First-principles data

compound & system & functional & remark & enthalpy minus the summed enthalpies of the isolated reactants, all at 298 K [kJ/mol] \\
\hline
prereaction complex for gas-phase formation of CoH(CH3O)Cl2 from CoCl2 and CH3OH by oxidative addition (OA) & quartet electronic state & ωB97M-V//ωB97X-D3(BJ) & not checked against measurements & -89.2 \\
prereaction complex for gas-phase formation of Ru(CH3O)F4 and HF from RuF5 and CH3OH by protonolysis & quartet electronic state & ωB97M-V//ωB97X-D3(BJ) & not checked against measurements & -164.9 \\
prereaction complex for gas-phase formation of PtHCl2F(CO) from PtCl2(CO) and HF by oxidative addition (OA) & 2S+1 = 1 & PBE0-D3(BJ)//ωB97X-D3(BJ) & not checked against measurements & -70.1 \\
prereaction complex for gas-phase formation of MoO2(CH3O)2 and HCl from MoO2(CH3O)Cl and CH3OH by protonolysis & 2S+1 = 1 & PW6B95-D3(BJ)//ωB97X-D3(BJ) & not checked against measurements & -40.9 \\